DFT results

When a 2D sheet of SnInBiTe4 (+3% uniaxial strain along a shortest lattice vector) is calculated with r²SCAN+D3(BJ), the calculated band gap is 0.55 eV.